{"formula": "Ba2GeP2", "sg": "P21/c", "xc": "r2SCAN+rVV10", "bulk/shear modulus ratio": 1.62, "longitudinal wave velocity [km s⁻¹]": 4.07, "vt [km s⁻¹]": 2.37, "mean acoustic wave velocity [km s⁻¹]": 2.63, "Debye temperature θD [K]": 254, "glass limit of κ_lat [W/m·K]": 0.51}
{"formula": "PrAsS", "sg": "Pnma", "xc": "DFT (r2SCAN)", "remark": "metallic, and in good metals electrons carry most of the heat", "bulk/shear modulus ratio": 1.55, "longitudinal wave velocity [km s⁻¹]": 5.04, "vt [km s⁻¹]": 2.96, "mean acoustic wave velocity [km s⁻¹]": 3.28, "Debye temperature θD [K]": 342, "glass limit of κ_lat [W/m·K]": 0.75}
{"formula": "CoTi(PO4)2", "sg": "P-1", "xc": "r2SCAN+U", "bulk/shear modulus ratio": 1.27, "longitudinal wave velocity [km s⁻¹]": 5.91, "vt [km s⁻¹]": 3.66, "mean acoustic wave velocity [km s⁻¹]": 4.04, "Debye temperature θD [K]": 531, "glass limit of κ_lat [W/m·K]": 1.4}
{"formula": "ordered LaAs0.8P0.2", "sg": "Immm", "xc": "r2SCAN+rVV10", "bulk/shear modulus ratio": 1.60, "longitudinal wave velocity [km s⁻¹]": 4.78, "vt [km s⁻¹]": 2.79, "mean acoustic wave velocity [km s⁻¹]": 3.09, "Debye temperature θD [K]": 299, "glass limit of κ_lat [W/m·K]": 0.61}
{"formula": "YMgPtAu", "sg": "F-43m", "xc": "DFT (r2SCAN)", "remark": "metallic, and in good metals electrons carry most of the heat", "bulk/shear modulus ratio": 6.42, "longitudinal wave velocity [km s⁻¹]": 3.43, "vt [km s⁻¹]": 1.23, "mean acoustic wave velocity [km s⁻¹]": 1.40, "Debye temperature θD [K]": 154, "glass limit of κ_lat [W/m·K]": 0.45}
{"formula": "BaSrMgAs2", "sg": "Cmc21", "xc": "r2SCAN+rVV10", "bulk/shear modulus ratio": 1.69, "longitudinal wave velocity [km s⁻¹]": 4.01, "vt [km s⁻¹]": 2.31, "mean acoustic wave velocity [km s⁻¹]": 2.56, "Debye temperature θD [K]": 245, "glass limit of κ_lat [W/m·K]": 0.49}
{"formula": "Ag2SnTeS2", "sg": "Imm2", "xc": "r2SCAN+rVV10", "bulk/shear modulus ratio": 4.68, "longitudinal wave velocity [km s⁻¹]": 3.49, "vt [km s⁻¹]": 1.42, "mean acoustic wave velocity [km s⁻¹]": 1.61, "Debye temperature θD [K]": 160, "glass limit of κ_lat [W/m·K]": 0.39}
{"formula": "α-Mg4B2S6O25", "xc": "DFT (r2SCAN)", "bulk/shear modulus ratio": 1.30, "longitudinal wave velocity [km s⁻¹]": 6.68, "vt [km s⁻¹]": 4.12, "mean acoustic wave velocity [km s⁻¹]": 4.54, "Debye temperature θD [K]": 602, "glass limit of κ_lat [W/m·K]": 1.6}
{"formula": "Y8Sc", "sg": "I4/mmm", "xc": "DFT (r2SCAN)", "remark": "metallic, and in good metals electrons carry most of the heat", "bulk/shear modulus ratio": 1.73, "longitudinal wave velocity [km s⁻¹]": 4.01, "vt [km s⁻¹]": 2.29, "mean acoustic wave velocity [km s⁻¹]": 2.55, "Debye temperature θD [K]": 237, "glass limit of κ_lat [W/m·K]": 0.47}
{"formula": "Fe2Zn5", "sg": "P4/mbm", "xc": "DFT (r2SCAN)", "remark": "metallic, and in good metals electrons carry most of the heat", "bulk/shear modulus ratio": 1.93, "longitudinal wave velocity [km s⁻¹]": 4.84, "vt [km s⁻¹]": 2.68, "mean acoustic wave velocity [km s⁻¹]": 2.98, "Debye temperature θD [K]": 370, "glass limit of κ_lat [W/m·K]": 0.98}
{"formula": "Zn3Al", "sg": "Pmmm", "xc": "DFT (r2SCAN)", "remark": "metallic, and in good metals electrons carry most of the heat", "bulk/shear modulus ratio": 6.26, "longitudinal wave velocity [km s⁻¹]": 4.13, "vt [km s⁻¹]": 1.50, "mean acoustic wave velocity [km s⁻¹]": 1.70, "Debye temperature θD [K]": 206, "glass limit of κ_lat [W/m·K]": 0.66}
{"formula": "C7H5F2NO", "sg": "P21", "xc": "r2SCAN+rVV10", "bulk/shear modulus ratio": 1.94, "longitudinal wave velocity [km s⁻¹]": 3.76, "vt [km s⁻¹]": 2.07, "mean acoustic wave velocity [km s⁻¹]": 2.31, "Debye temperature θD [K]": 324, "glass limit of κ_lat [W/m·K]": 0.97}
{"formula": "Na2P2S6", "sg": "P21/m", "xc": "DFT (r2SCAN)", "bulk/shear modulus ratio": 2.39, "longitudinal wave velocity [km s⁻¹]": 3.13, "vt [km s⁻¹]": 1.62, "mean acoustic wave velocity [km s⁻¹]": 1.81, "Debye temperature θD [K]": 187, "glass limit of κ_lat [W/m·K]": 0.42}
{"formula": "Ni3Mn3Te2O16", "sg": "Cm", "xc": "r2SCAN+U", "bulk/shear modulus ratio": 1.75, "longitudinal wave velocity [km s⁻¹]": 6.47, "vt [km s⁻¹]": 3.68, "mean acoustic wave velocity [km s⁻¹]": 4.09, "Debye temperature θD [K]": 550, "glass limit of κ_lat [W/m·K]": 1.6}
{"formula": "Zr2Ni6Si", "sg": "C2/m", "xc": "DFT (r2SCAN)", "remark": "metallic, and in good metals electrons carry most of the heat", "bulk/shear modulus ratio": 2.37, "longitudinal wave velocity [km s⁻¹]": 6.17, "vt [km s⁻¹]": 3.21, "mean acoustic wave velocity [km s⁻¹]": 3.59, "Debye temperature θD [K]": 457, "glass limit of κ_lat [W/m·K]": 1.3}
{"formula": "CaSc2Au4Al", "sg": "R-3m", "xc": "DFT (r2SCAN)", "remark": "metallic, and in good metals electrons carry most of the heat", "bulk/shear modulus ratio": 2.43, "longitudinal wave velocity [km s⁻¹]": 3.35, "vt [km s⁻¹]": 1.73, "mean acoustic wave velocity [km s⁻¹]": 1.93, "Debye temperature θD [K]": 213, "glass limit of κ_lat [W/m·K]": 0.52}